We ran HISS on a Ge3≡Ge• dangling bond near the GeO₂/Ge(110) interface (0.9 Å into the Ge from interface 1, total charge 0, reaction: Ge• + H2 → Ge-H + H) (remark: one path at one site in one model; may include a change elsewhere in the stack; not checked against measurements) and found that its reaction energy for infinitely separated reactants and products is 1.33 eV.